Calculated properties

According to PBEsol on HSE06 geometries, C on Si's site next to Cl on C's site in 4H-SiC in P63mc (4H polytype, charge +2, spin 1/2, on the hexagonal site of Si and the quasi-cubic site of C, about Cs symmetry, nucleus: Si with 4 C at 1.87 to 1.92 Å, 2.8 Å from the atom with the most spin, mean of 2 alike) has a site spin magnetisation (Voronoi-cell integration) of 0.010 electrons.
At the r²SCAN on HSE06 geometries level, a Tc dopant on a Hf site in monoclinic hafnia in P2_1/c (charge -1, spin 1, about C1 symmetry, nucleus: Hf with 7 O at 2.04 to 2.24 Å, 3.15 Å from the atom with the most spin) shows a site spin magnetisation (Voronoi-cell integration) of 0.002 electrons.
At the r²SCAN on HSE06 geometries level, Sc on Zr's site next to a vacancy of O in monoclinic ZrO2 in P21/c (charge +2, spin 1/2, on the O site with 3 Zr at a mean 2.09 Å, about C1 symmetry, nucleus: Zr with 7 O at 2.03 to 2.27 Å, 2.22 Å from the atom with the most spin) shows a site spin magnetisation (Voronoi-cell integration) of -0.010 electrons.
According to DD-PBE0 on HSE06 geometries, the cobalt interstitial (Co_i) in zinc blende SiGe in F-43m (an ordered alloy, charge +1, spin 1, about Td symmetry, nucleus: Si with 4 Ge at 2.40 Å, 4.61 Å from the atom with the most spin, mean of 12 alike) has a site spin magnetisation (Voronoi-cell integration) of 0.010 electrons.
According to DD-PBE0 on HSE06 geometries, Ge on Si's site next to Se on Si's site in diamond cubic Si in Fd-3m (charge +1, spin 1/2, about C3v symmetry, nucleus: Si with 4 Si at 2.36 Å, 8.13 Å from the atom with the most spin, mean of 6 alike) (remark: probably depends on the cell's size) has a site spin magnetisation (Voronoi-cell integration) of 0.005 electrons.
At the DD-PBE0 on HSE06 geometries level, Cu on Sn's site in rutile SnO2 in P42/mnm (charge 0, spin 3/2, about C2v symmetry, nucleus: Sn with 6 O at 2.05 to 2.08 Å, 3.58 Å from the atom with the most spin, mean of 2 alike) (remark: the ground state is unsure) shows a site spin magnetisation (Voronoi-cell integration) of 0.001 electrons.